Computed values

Formula & Symmetry & Method & Remark & Magnetization M [μB/atom] \\
\hline
MgCoSb$_{6}$ & C2/m & r²SCAN+rVV10 & - & 0.00 \\
YGaMoO6 & P21 & r²SCAN & - & 0.00 \\
CuPtMo$_{2}$S$_{6}$ & C2/m & r²SCAN+rVV10 & the magnetic order is undecided & 0.00 \\
AlHf$_{2}$O$_{3}$ & P-1 & r²SCAN & - & 0.00 \\
LaScHfO5 & Cc & r²SCAN & - & 0.00 \\
BiSnCl$_{5}$ & C2 & r²SCAN+rVV10 & - & 0.00 \\
RaCN$_{2}$ & I4/mcm & r²SCAN & - & 0.00 \\
SrCo$_{2}$GeO$_{6}$ & Pnma & r²SCAN+U & - & 0.00 \\
Hg2Zn3O5 & P21 & r²SCAN+rVV10 & - & 0.00 \\
PtIn2GeS5 & Cmcm & r²SCAN+rVV10 & - & 0.00 \\
CuZrO3 & Pc & r²SCAN & - & 0.00 \\
Ba$_{2}$NbMoO$_{6}$ & R-3m & HSE & - & 0.00 \\
Mn$_{4}$GeSe$_{2}$ & C2/m & r²SCAN & - & 0.00 \\
Nb$_{3}$Fe$_{2}$CoC & Fd-3m & r²SCAN & - & 0.95 \\
FeCoCu$_{2}$Be$_{3}$ & I4mm & r²SCAN & the magnetic order is undecided & 0.60 \\
Ta$_{4}$CuC & P2/m & r²SCAN & - & 0.00 \\